According to PBEsol, harmonic, InAgLa$_{2}$ (Fm$\bar{3}$m, No. 225) has a lowest non-acoustic phonon frequency at Γ using the PBEsol functional (negative values denote imaginary modes) of 51 cm^-1, a PBEsol maximum zone-center phonon frequency without the nonanalytic term of 115 cm^-1, a minimum phonon wavenumber over wave vectors that double the unit cell (DFT-PBEsol, negative when imaginary) of -36 cm^-1, a most negative imaginary-mode wavenumber calculated with the PBEsol functional (0 if none) of -36 cm^-1 and an ω$_{max}$ (PBEsol phonons) of 123 cm^-1.